DD-PBE0 on HSE06 geometries predicts that the Ge_{Zr}-C_{O} complex in baddeleyite (ZrO2) (charge +1, spin 1/2, on the O site with 4 Zr at a mean 2.21 Å, about C1 symmetry, nucleus: Zr with 7 O at 2.01 to 2.43 Å, 3.39 Å from the atom with the most spin) (remark: this charge is never the stable one; the isotropic part is numerically unsure by about 3 MHz; the isotropic part lacks core polarization) has an isotropic ⁹¹Zr HFCC of -5.87 MHz.